Calculated properties

InAs (indium(III) arsenide), substitutional hydrogen on the arsenic site (HAs), neutral charge state, relaxed off-site H, interstitial-vacancy-like configuration; r²SCAN (remark: the host's gap nearly or wholly closes in this functional); H self-force constant along the softest principal axis: 1.1 eV/Å²; on-site force constant of H along the intermediate principal axis: 1.4 eV/Å²; H self-force constant along the stiffest principal axis: 3.3 eV/Å²